{"compound": "wurtzite cadmium(II) sulfide", "space_group": "P6₃mc, hexagonal", "system": "(112̄0) slab, 4.2 Å film", "method": "DFT (PBE)", "surface energy [J m⁻²]": 0.27}
{"compound": "titanium orthosilicate", "space_group": "Cmmm, orthorhombic", "system": "(010) slab, 12.7 Å film", "method": "DFT (PBEsol)", "remark": "doubtful: it includes the strain energy of another functional's geometry", "surface energy [J m⁻²]": 1.19}
{"compound": "galena (PbS)", "space_group": "Fm-3m", "system": "(001) surface, 6.0 Å film", "method": "PET-MAD-S 1.6 (machine-learned potential)", "surface energy [J m⁻²]": 0.13}
{"compound": "AlSb", "space_group": "F-43m", "system": "(110) surface, 8.7 Å film", "method": "revPBE+D3", "remark": "doubtful: it includes the strain energy of another functional's geometry", "surface energy [J m⁻²]": 0.73}
{"compound": "rutile hafnium dioxide", "space_group": "P4₂/mnm, tetragonal", "system": "(001) slab, 8.0 Å film", "method": "DFT (PBE)", "remark": "doubtful: it includes the strain energy of another functional's geometry", "surface energy [J m⁻²]": 1.99}
{"compound": "ZrGeTe", "space_group": "P4/nmm", "system": "(100) surface, 3.8 Å film", "method": "r2SCAN meta-GGA", "surface energy [J m⁻²]": 0.78}
{"compound": "VW2", "space_group": "Fmmm", "system": "(001) surface, 19.5 Å film", "method": "DFT (PBEsol)", "surface energy [J m⁻²]": 3.29}
{"compound": "cuprostibite (dicopper antimonide)", "system": "(100) slab, 10.1 Å film", "method": "PET-OMat-S (machine-learned potential)", "surface energy [J m⁻²]": 0.87}
{"compound": "MnFe₂", "space_group": "P3̄m1, trigonal", "system": "(0001) slab, 11.9 Å film", "method": "DFT (PBEsol)", "remark": "doubtful", "surface energy [J m⁻²]": 3.02}
{"compound": "Cd₃STe₂", "space_group": "I4̄m2, tetragonal", "system": "(100) slab, 9.1 Å film", "method": "DFT (PBE)", "surface energy [J m⁻²]": 0.20}
{"compound": "cubic titanium monocarbide", "system": "(001) slab, 12.9 Å film", "experimental value": "TiC (Fm-3m): mean surface energy = 1.19 J/m² (polycrystal)", "method": "r2SCAN meta-GGA", "surface energy [J m⁻²]": 1.79}
{"compound": "KIn₂Ga₂", "space_group": "I4/mmm, tetragonal", "system": "(100) slab, 11.5 Å film", "method": "PET-OMAD-S (machine-learned potential)", "surface energy [J m⁻²]": 0.49}
{"compound": "ordered Cd₀.₇₅Hg₀.₂₅Te", "space_group": "Cm, monoclinic", "system": "(010) slab, 11.5 Å film", "method": "DFT (PBEsol)", "surface energy [J m⁻²]": 0.21}
{"compound": "InGa₃C₃", "space_group": "P6̄m2, hexagonal", "system": "(112̄0) slab, 8.6 Å film", "method": "WC", "remark": "doubtful: it includes the strain energy of another functional's geometry", "surface energy [J m⁻²]": 1.49}
{"compound": "Al₃As₂Sb", "space_group": "Imm2, orthorhombic", "system": "(010) slab, 6.2 Å film", "method": "DFT (PBEsol)", "surface energy [J m⁻²]": 0.81}
{"compound": "CaHfPt₂", "space_group": "Amm2, orthorhombic", "system": "(010) slab, 8.5 Å film", "method": "PET-OMAD-S (machine-learned potential)", "surface energy [J m⁻²]": 1.33}
{"compound": "Sr₂TiSnO₆", "space_group": "I4/m, tetragonal", "system": "(100) slab, 5.5 Å film", "method": "DFT-LDA", "surface energy [J m⁻²]": 1.18}
{"compound": "AuTlSe₂", "space_group": "I4̄m2, tetragonal", "system": "(100) slab, 5.5 Å film", "method": "DFT (PBEsol)", "remark": "doubtful: the cells may differ in a second way, such as a distortion that only some of them made, so their differences needn't come from the stated change", "surface energy [J m⁻²]": 0.20}
{"compound": "WSiC₂", "space_group": "Pmn2₁, orthorhombic", "system": "(010) slab, 6.6 Å film", "method": "MACE-MPA-0 (machine-learned potential)", "surface energy [J m⁻²]": 3.02}
{"compound": "HfZrCN", "space_group": "R3m, rhombohedral", "system": "(112̄0) slab, 6.5 Å film", "method": "DFT (PBE)", "remark": "doubtful: it includes the strain energy of another functional's geometry", "surface energy [J m⁻²]": 3.13}
{"compound": "PbZnO₂", "space_group": "P2₁/m, monoclinic", "system": "(010) slab, 16.5 Å film", "method": "DFT (PBEsol)", "remark": "doubtful: the cells may differ in a second way, such as a distortion that only some of them made, so their differences needn't come from the stated change", "surface energy [J m⁻²]": 0.28}
{"compound": "β-disodium disulfide", "system": "(112̄0) slab, 4.5 Å film", "method": "PET-MAD-S 1.6+D3(BJ) (machine-learned potential)", "surface energy [J m⁻²]": 0.57}
{"compound": "InPb₄Te₅", "space_group": "I4/mmm, tetragonal", "system": "(110) slab, 6.4 Å film", "method": "r2SCAN meta-GGA", "remark": "doubtful: it includes the strain energy of another functional's geometry", "surface energy [J m⁻²]": 0.16}
{"compound": "InGaAlAs₃", "space_group": "P3m1, trigonal", "system": "(112̄0) slab, 8.3 Å film", "method": "r2SCAN meta-GGA", "surface energy [J m⁻²]": 0.65}
{"compound": "CuSn₄", "space_group": "Ccce, orthorhombic", "system": "(110) slab, 11.1 Å film", "method": "PET-OMat-S (machine-learned potential)", "surface energy [J m⁻²]": 0.41}
{"compound": "wurtzite MgTe", "space_group": "P63mc", "system": "(10-10) surface, 7.9 Å film", "method": "LAK", "remark": "doubtful: it includes the strain energy of another functional's geometry", "surface energy [J m⁻²]": 0.37}
{"compound": "ordered ZnS₀.₅Te₀.₅", "space_group": "R3m, rhombohedral", "system": "(112̄0) slab, 6.1 Å film", "method": "DFT-LDA", "remark": "doubtful: it includes the strain energy of another functional's geometry", "surface energy [J m⁻²]": 0.49}
{"compound": "C54 TiSi2", "space_group": "Fddd", "system": "(001) surface, 10.6 Å film", "method": "PET-OMAD-S (machine-learned potential)", "surface energy [J m⁻²]": 2.05}
{"compound": "bcc chromium metal", "system": "(001) slab, 5.6 Å film", "experimental value": "Cr (bcc, Im-3m): mean surface energy = 2.2 J/m²", "method": "MACE-MPA-0 (machine-learned potential)", "surface energy [J m⁻²]": 3.40}
{"compound": "fluorite-type lanthanum dihydride", "space_group": "Fm3̄m, cubic", "system": "(110) slab, 9.9 Å film", "method": "DFT (PBEsol)", "surface energy [J m⁻²]": 0.95}
{"compound": "MnP-type chromium monophosphide", "system": "(010) slab, 9.1 Å film", "method": "DFT (PBE)", "remark": "doubtful: it includes the strain energy of another functional's geometry", "surface energy [J m⁻²]": 2.10}
{"compound": "Rh2O3(II)-type indium sesquioxide", "system": "(010) slab, 5.6 Å film", "method": "MACE-MPA-0 (machine-learned potential)", "surface energy [J m⁻²]": 1.21}